Formula, Symmetry, Case, Functional, Electron effective mass [m0]
WSSe, -, sheet, r2SCAN meta-GGA, 0.31
orthorhombic SnHf2SiO8, #71, -, DFT (PBEsol), 0.39